{"compound": "tin monoselenide", "space_group": "Fmm2", "method": "r²SCAN+rVV10", "mean density of states in a window of roughly ±0.2 eV centred on E_F [states/eV per atom]": 0.058}
{"compound": "2H-tantalum diselenide", "system": "+3.38% shear deformation between [1-100] and [0001]", "method": "r²SCAN+D3(BJ)-ATM", "mean density of states in a window of roughly ±0.2 eV centred on E_F [states/eV per atom]": 0.783, "strain energy per atom [meV atom⁻¹]": 0.624, "shear stress σ_s [GPa]": 0.249}